1. WMoSe4 in Pmmn, +0.5% uniaxial strain along [010]: PBE+D3(BJ) lowest optical phonon at the zone centre (negative if imaginary) 26.96 cm⁻¹
2. cubic CsPbF3 in Pm-3m, -2% biaxial strain in the (001) plane: LDA lowest optical phonon at the zone centre (negative if imaginary) -112.4 cm⁻¹
3. trigonal Cd2AsBr in P3m1, no. 156, on the lattice of Cd2AsCl: PBE lowest optical phonon at the zone centre (negative if imaginary) 27.67 cm⁻¹
4. rhombohedral LaCsCl$_{4}$ in R-3m: PBEsol lowest optical phonon at the zone centre (negative if imaginary) 44.32 cm⁻¹
5. tetragonal NiRuSi$_{2}$ in P4/mmm, P = 3 GPa: PBEsol lowest optical phonon at the zone centre (negative if imaginary) 132.7 cm⁻¹
6. rutile FeF$_{2}$, strained +1.12% in shear between [110] and [001]: MACE-MPA-0 (machine-learned potential) lowest optical phonon at the zone centre (negative if imaginary) 71.69 cm⁻¹
7. hexagonal ordered Mg$_{0.5}$Zn$_{0.5}$O in P-6m2, biaxially strained by -1% in the (10-10) plane: PBEsol lowest optical phonon at the zone centre (negative if imaginary) 197.2 cm⁻¹, mean electronic relative permittivity 3.900, long-wavelength refractive index (mean over directions) 1.975
8. 1T-HfSe$_{2}$ in P-3m1, biaxially strained by -3% in the (0001) plane: PET-OMat-S+D3(BJ) (machine-learned potential) lowest optical phonon at the zone centre (negative if imaginary) 92.23 cm⁻¹
9. tetragonal NbTiBa$_{2}$O$_{6}$ in P4/mmm, P = 7.5 GPa: PBEsol lowest optical phonon at the zone centre (negative if imaginary) 106.9 cm⁻¹
10. GeSb$_{2}$S$_{4}$, atomically thin sheet: MACE-MPA-0 (machine-learned potential) lowest optical phonon at the zone centre (negative if imaginary) 36.51 cm⁻¹
11. orthorhombic RuB$_{2}$ in Pmmn, [100] axis strained by -2.4%, remaining dimensions unchanged: PET-MAD-S 1.6 (machine-learned potential) lowest optical phonon at the zone centre (negative if imaginary) 139.5 cm⁻¹
12. Mg3SbH3 in Pm-3m: PET-OMat-S (machine-learned potential) lowest optical phonon at the zone centre (negative if imaginary) -444.3 cm⁻¹
13. trigonal ordered HfS$_{1.6}$Se$_{0.4}$ in P-3m1: PET-OMat-S+D3(BJ) (machine-learned potential) lowest optical phonon at the zone centre (negative if imaginary) 15.48 cm⁻¹
14. trigonal Zn$_{2}$PI in P3m1: LDA lowest optical phonon at the zone centre (negative if imaginary) 38.48 cm⁻¹
15. PbZn5SeTe5 in P3m1: MACE-MPA-0 (machine-learned potential) lowest optical phonon at the zone centre (negative if imaginary) 10.59 cm⁻¹
16. tetragonal CuKH$_{3}$ in I4/mcm, under uniaxial strain of +1.2% in the [110] direction: PET-OMat-S+D3(BJ) (machine-learned potential) lowest optical phonon at the zone centre (negative if imaginary) 103.8 cm⁻¹
17. orthorhombic MoCr$_{2}$O$_{9}$ in Cmmm: CHGNet 0.3.0 (machine-learned potential) lowest optical phonon at the zone centre (negative if imaginary) -337.3 cm⁻¹
18. MgHgSeTe in Pmm2: PBEsol lowest optical phonon at the zone centre (negative if imaginary) 25.40 cm⁻¹
19. ZrBeSi in P63/mmc, -3% biaxial strain in the (11-20) plane, other dimensions held: PBEsol lowest optical phonon at the zone centre (negative if imaginary) 200.8 cm⁻¹
20. tetragonal V$_{2}$YLaO$_{6}$ in P4/mmm: CHGNet 0.3.0 (machine-learned potential) (remark: not the ground state) lowest optical phonon at the zone centre (negative if imaginary) -208.4 cm⁻¹
21. ScPtNiSi2 in I4mm: MACE-MPA-0 (machine-learned potential) lowest optical phonon at the zone centre (negative if imaginary) 113.3 cm⁻¹
22. LaCuOSe in P4/nmm, +1% uniaxial strain along [100]: PBEsol lowest optical phonon at the zone centre (negative if imaginary) 51.90 cm⁻¹, mean electronic relative permittivity 8.288, long-wavelength refractive index (mean over directions) 2.879
23. rhombohedral YDy in R-3m: PET-OMat-S (machine-learned potential) lowest optical phonon at the zone centre (negative if imaginary) 54.72 cm⁻¹
24. tetragonal ordered Hf$_{0.5}$Zr$_{0.5}$N in P4/mmm, P = 6 GPa: PBEsol lowest optical phonon at the zone centre (negative if imaginary) 181.6 cm⁻¹
25. orthorhombic Mo$_{2}$W in Fmmm, biaxially strained by +0.75% in the (001) plane: EAM (force field) lowest optical phonon at the zone centre (negative if imaginary) 126.8 cm⁻¹
26. tetragonal Ag$_{3}$Pd in I4/mmm, [001] axis strained by +3%, remaining dimensions unchanged: EAM (force field) lowest optical phonon at the zone centre (negative if imaginary) 104.0 cm⁻¹
27. LaTeCl in P4/nmm: PBEsol+D3 lowest optical phonon at the zone centre (negative if imaginary) 62.18 cm⁻¹
28. Th2Al in I4/mcm: r2SCAN lowest optical phonon at the zone centre (negative if imaginary) 73.22 cm⁻¹
29. rhombohedral Ag$_{2}$I$_{3}$ in R-3c: PET-MAD-S 1.6 (machine-learned potential) lowest optical phonon at the zone centre (negative if imaginary) 35.03 cm⁻¹
30. rhombohedral ordered Sn$_{0.25}$Ge$_{0.75}$Te in R3m: PBEsol lowest optical phonon at the zone centre (negative if imaginary) 40.85 cm⁻¹
31. Zn4SnSiO8 in C2/m: SevenNet-0 (machine-learned potential) lowest optical phonon at the zone centre (negative if imaginary) 75.03 cm⁻¹
32. Zn3CdF8 in Pm-3m: PBE lowest optical phonon at the zone centre (negative if imaginary) -187.1 cm⁻¹, mean electronic relative permittivity 2.826, long-wavelength refractive index (mean over directions) 1.681, birefringence (extraordinary less ordinary index) 0.000